First-principles data

* InGaZnO₄ in a low-density amorphous state at 5.24 g/cm³, O atom (neighbours Ga at 1.83 Å (which has 4 O), In at 1.99 Å (4 O), Zn at 2.04 Å (4 O); 2.85 Å from the defect) at an O vacancy (charge 0; the missing O was bonded to 2 In and 1 Zn; nearest metals In at 1.8 Å, Zn at 2.1 Å, In at 2.5 Å, Ga at 3.1 Å and Ga at 3.6 Å): LAK on r²SCAN geometries (remark: such values missed their lab check; a learned potential made the glass) NQCC C_Q for ¹⁷O 4.71 MHz, asymmetry parameter η of the electric field gradient tensor 0.84
* amorphous In-Ga-Zn oxide (In:Ga:Zn = 3:1:2), O atom (bonded to 1 In, 1 Ga and 1 Zn; 3.56 Å from the defect) at interstitial H (charge +1; as a hydroxyl; nearest metals In at 2.6 Å, In at 2.7 Å, In at 2.7 Å, Zn at 2.9 Å and Ga at 3.0 Å): LAK on r²SCAN geometries (remark: such values missed their lab check; a learned potential made the glass; the structure isn't a minimum in HSE06) NQCC C_Q for ¹⁷O 3.59 MHz
* amorphous In-Ga-Zn oxide (In:Ga:Zn = 4:2:3), O atom (bonded to 1 In and 2 Ga; 3.40 Å from the defect) at interstitial H (charge +1; as a hydroxyl; nearest metals Zn at 2.5 Å, In at 2.6 Å, Ga at 2.6 Å, In at 3.3 Å and Ga at 3.4 Å): DFT (r2SCAN) (remark: such values missed their lab check; a learned potential made the glass; includes a lasting rearrangement of the glass) NQCC C_Q for ¹⁷O 6.06 MHz, asymmetry parameter η of the electric field gradient tensor 0.15
* non-crystalline In₂O₃, O atom (bonded to 4 In; 2.80 Å from the defect) at an O vacancy holding two H (charge 0; as two H on metals; the missing O was bonded to 4 In; nearest metals In at 2.1 Å, In at 2.4 Å, In at 2.7 Å, In at 2.8 Å and In at 3.5 Å): DFT (r2SCAN) (remark: such values missed their lab check; a learned potential made the glass; includes a lasting rearrangement of the glass) NQCC C_Q for ¹⁷O -2.39 MHz, asymmetry parameter η of the electric field gradient tensor 0.52
* amorphous In-Zn oxide (In:Zn = 1:5), O atom (bonded to 4 Zn; 2.93 Å from the defect) at an O vacancy (charge 0; the missing O was bonded to 3 In and 2 Zn; nearest metals In at 1.5 Å, Zn at 2.2 Å, Zn at 2.3 Å, In at 2.6 Å and In at 2.6 Å): DFT (r2SCAN) (remark: such values missed their lab check; a learned potential made the glass) NQCC C_Q for ¹⁷O 3.56 MHz, asymmetry parameter η of the electric field gradient tensor 0.84
* amorphous In-Ga-Zn oxide (In:Ga:Zn = 1:3:2), O atom (bonded to 3 Ga; 3.81 Å from the defect) at an O vacancy (charge +2; the missing O was bonded to 1 Ga and 2 Zn; nearest metals Zn at 2.4 Å, Zn at 2.6 Å, Ga at 2.8 Å, Ga at 3.4 Å and Ga at 3.4 Å): HSE06 on r²SCAN geometries (remark: such values missed their lab check; a learned potential made the glass) NQCC C_Q for ¹⁷O 5.84 MHz
* non-crystalline Ga₂O₃, O atom (bonded to 3 Ga; 2.73 Å from the defect) at an O vacancy (charge +2; the missing O was bonded to 3 Ga; nearest metals Ga at 1.9 Å, Ga at 2.0 Å, Ga at 2.1 Å, Ga at 2.7 Å and Ga at 2.9 Å): HSE06 on r²SCAN geometries (remark: such values missed their lab check; a learned potential made the glass) NQCC C_Q for ¹⁷O 6.85 MHz
* amorphous In-Ga-Zn-O (In:Ga:Zn = 5:1:3), O atom (bonded to 4 In; 3.99 Å from the defect) at an O vacancy holding two H (charge 0; as two H on metals; the missing O was bonded to 3 In and 1 Zn; nearest metals In at 1.9 Å, In at 2.5 Å, In at 2.5 Å, Zn at 2.6 Å and In at 3.6 Å): LAK on r²SCAN geometries (remark: such values missed their lab check; a learned potential made the glass; the sign means little, as η is near 1) NQCC C_Q for ¹⁷O 2.82 MHz
* amorphous In-Ga-Zn oxide (In:Ga:Zn = 2:2:1), O atom (bonded to 1 In, 1 Ga and 1 Zn; 3.04 Å from the defect) at interstitial H (charge +1; as a hydroxyl; nearest metals Zn at 2.4 Å, In at 2.6 Å, In at 2.7 Å, Zn at 2.8 Å and Ga at 2.9 Å): LAK on r²SCAN geometries (remark: such values missed their lab check; a learned potential made the glass) NQCC C_Q for ¹⁷O 5.19 MHz
* amorphous Ga-Zn mixed oxide with a molar Ga-to-Zn ratio of 5:1, O atom (neighbours Ga at 1.88 Å (which has 4 O), Ga at 1.98 Å (4 O), Ga at 2.05 Å (5 O), Zn at 2.15 Å (4 O); 3.74 Å from the defect) at an O vacancy holding one H (charge -1; as H on metal; the missing O was bonded to 3 Ga; nearest metals Ga at 1.3 Å, Ga at 2.0 Å, Ga at 2.4 Å, Ga at 3.0 Å and Ga at 3.5 Å): HSE06 on r²SCAN geometries (remark: such values missed their lab check; a learned potential made the glass; metals trap two of the electrons, and in HSE06 such forms are almost never as stable as charge +1) NQCC C_Q for ¹⁷O 2.17 MHz, asymmetry parameter η of the electric field gradient tensor 0.65
* amorphous In-Ga-Zn-O (In:Ga:Zn = 2:1:1), O atom (bonded to 1 In, 1 Ga and 2 Zn at 1.81 to 2.55 Å), defect-free, melt-quenched sample 5: DFT (r2SCAN) (remark: such values missed their lab check; a learned potential made the glass) NQCC C_Q for ¹⁷O -4.58 MHz, asymmetry parameter η of the electric field gradient tensor 0.79